First-principles data

tetragonal palladium sulfate (PdSO4) in No. 84
functional: r²SCAN
shear modulus: 16.0 GPa
Young's modulus: 41.5 GPa
Poisson ratio: 0.30
density: 4.09 g/cm³
hydrostatic bulk modulus: 25.2 GPa
universal anisotropy index: 3.9

orthorhombic ZrZn2Ge2 in No. 63
functional: r²SCAN
shear modulus: 51.9 GPa
Young's modulus: 134 GPa
Poisson ratio: 0.29
density: 7.36 g/cm³
hydrostatic bulk modulus: 108 GPa
universal anisotropy index: 0.60